Computed values

the ordered Cd<sub>0.5</sub>Zn<sub>0.5</sub>Te (110) surface in Pmc2<sub>1</sub> (3.8 Å thin film) was studied in PBEsol+D3(BJ), where its E<sub>vac</sub> − E<sub>VBM</sub> equals 5.46 eV.
the MgBeSn<sub>2</sub>As<sub>4</sub> (100) surface in I-4 (11.6 Å thin film) was studied in DFT-HSE06, where its E<sub>vac</sub> − E<sub>VBM</sub> equals 4.93 eV.
the GaB<sub>2</sub>As<sub>2</sub>Sb (100) surface in Imm2 (3.5 Å thin film) was studied in r2SCAN+SOC, where its E<sub>vac</sub> − E<sub>VBM</sub> equals 5.12 eV.
the RaAgSF (100) surface in P4/nmm (8.6 Å thin film) was studied in DFT-r2SCAN, where its E<sub>vac</sub> − E<sub>VBM</sub> equals 4.15 eV.
Within HSE03, a sheet of Te2As2Se in R-3m (2 layers) is found to have an E<sub>vac</sub> − E<sub>VBM</sub> of 4.98 eV.
Within DFT-HSE06, the Cu<sub>2</sub>GeS<sub>3</sub> (110) surface in Cmc2<sub>1</sub> (11.1 Å thin film) is found to have an E<sub>vac</sub> − E<sub>VBM</sub> of 5.91 eV.
the Sn<sub>2</sub>Se<sub>3</sub> (010) surface in Pnma (8.0 Å thin film) was studied in DFT-PBEsol (remark: doubtful: the cells may differ in a second way, such as a distortion that only some of them made, so their differences needn't come from the stated change), where its E<sub>vac</sub> − E<sub>VBM</sub> equals 5.43 eV.
Within DFT-PBEsol, the ordered PbS<sub>0.75</sub>Se<sub>0.25</sub> (010) surface in P2<sub>1</sub>/m (8.4 Å thin film) is found to have an E<sub>vac</sub> − E<sub>VBM</sub> of 4.62 eV.
An ultrathin sheet of PtSnMoS<sub>6</sub> in P312 (1 monolayer) was studied in HSE12s (remark: doubtful: the cells may differ in a second way, such as a distortion that only some of them made, so their differences needn't come from the stated change), where its E<sub>vac</sub> − E<sub>VBM</sub> equals 6.14 eV.
Within DFT-PBEsol, the K<sub>2</sub>TlCl<sub>3</sub> (001) surface in Immm (20.0 Å thin film) is found to have an E<sub>vac</sub> − E<sub>VBM</sub> of 4.87 eV.
Within r2SCAN+rVV10, the SrVZnF<sub>6</sub> (11-20) surface in P312 (10.8 Å thin film) is found to have an E<sub>vac</sub> − E<sub>VBM</sub> of 3.80 eV.
Within HISS, the RbH<sub>2</sub>OF (010) surface in Pnma (6.2 Å thin film) is found to have an E<sub>vac</sub> − E<sub>VBM</sub> of 8.56 eV.
Within rev-vdW-DF2, an ultrathin sheet of ordered Hf<sub>0.25</sub>Zr<sub>0.75</sub>Se<sub>2</sub> in R-3m (2L) is found to have an E<sub>vac</sub> − E<sub>VBM</sub> of 5.78 eV.
Within rMS-RPBEl, the (10-11) surface of RaSb2O6 in P-31m (11.0 Å film) is found to have an E<sub>vac</sub> − E<sub>VBM</sub> of 6.56 eV.
Within optPBE-vdW, the InGa<sub>2</sub>As<sub>2</sub>Sb (100) surface in I-4m2 (4.2 Å thin film) is found to have an E<sub>vac</sub> − E<sub>VBM</sub> of 4.98 eV.
Within DFT-PBEsol, the ordered Sn<sub>0.5</sub>Ge<sub>0.5</sub>O<sub>2</sub> (100) surface in Pmmm (7.6 Å thin film) is found to have an E<sub>vac</sub> − E<sub>VBM</sub> of 6.56 eV.
the CdF<sub>2</sub> (110) surface in P4<sub>2</sub>/mnm (18.1 Å thin film) was studied in DFT-HSE06, where its E<sub>vac</sub> − E<sub>VBM</sub> equals 9.29 eV. Experiment gives CdF2 (Fm-3m) an ionisation energy of 11.7 eV (photoemission threshold, Ar-sputtered and annealed surface, UPS).
Within DFT-r2SCAN, the (11-20) surface of MgLaCuP2 in P3m1 (8.2 Å film) is found to have an E<sub>vac</sub> − E<sub>VBM</sub> of 3.75 eV.
the MgHg<sub>2</sub>SSe<sub>2</sub> (100) surface in Cmc2<sub>1</sub> (12.7 Å thin film) was studied in HSE12, where its E<sub>vac</sub> − E<sub>VBM</sub> equals 6.64 eV.
Within DFT-PBEsol, the Ba<sub>2</sub>Se<sub>3</sub> (010) surface in Cmc2<sub>1</sub> (4.4 Å thin film) is found to have an E<sub>vac</sub> − E<sub>VBM</sub> of 4.75 eV.
Within DFT-PBEsol, the CaAlSi (100) surface in I4<sub>1</sub>md (4.2 Å thin film) is found to have an E<sub>vac</sub> − E<sub>VBM</sub> of 3.13 eV.
The (010) surface of SrHOBr in C2/m (6.4 Å film) was studied in r2SCAN+D3(BJ), where its E<sub>vac</sub> − E<sub>VBM</sub> equals 5.89 eV.
Within DFT (LDA), a sheet of ZrTeS4 is found to have an E<sub>vac</sub> − E<sub>VBM</sub> of 6.31 eV.
Within rVV10, an ultrathin sheet of Th<sub>2</sub>S<sub>2</sub>SeH<sub>2</sub> in R-3m (1 monolayer) is found to have an E<sub>vac</sub> − E<sub>VBM</sub> of 7.30 eV.
Within DFT-r2SCAN, the YLuO<sub>3</sub> (0001) surface in R-3 (19.8 Å thin film) is found to have an E<sub>vac</sub> − E<sub>VBM</sub> of 3.44 eV.
the Ga<sub>5</sub>PAs<sub>3</sub>Sb (11-20) surface in R3m (4.0 Å thin film) was studied in DFT-HSE06, where its E<sub>vac</sub> − E<sub>VBM</sub> equals 5.65 eV.
The (11-20) surface of LaCu2InO4 in P-3m1 (5.4 Å film) was studied in HSE12s+SOC, where its E<sub>vac</sub> − E<sub>VBM</sub> equals 4.89 eV.
the Y<sub>3</sub>Sc<sub>2</sub>AlN<sub>6</sub> (010) surface in C2/m (14.7 Å thin film) was studied in DFT-PBEsol, where its E<sub>vac</sub> − E<sub>VBM</sub> equals 2.89 eV.
Within HSE03, the (100) surface of KNa2VO4 in I-42m (5.7 Å film) is found to have an E<sub>vac</sub> − E<sub>VBM</sub> of 6.49 eV.
the Ga<sub>3</sub>PAs<sub>2</sub> (100) surface in C2 (11.8 Å thin film) was studied in vdW-DF-cx, where its E<sub>vac</sub> − E<sub>VBM</sub> equals 4.92 eV.
Within SOGGA, the (110) surface of La2I5 in P21/m (7.7 Å film) is found to have an E<sub>vac</sub> − E<sub>VBM</sub> of 4.39 eV.
The (010) surface of Cu2GeO3 in Cc (15.9 Å film) was studied in DFT-PBEsol, where its E<sub>vac</sub> − E<sub>VBM</sub> equals 5.78 eV.